DFT results

## ThNBr (space group P4/nmm)
vdW-DF-cx results
V/N: 20.7 Å³/atom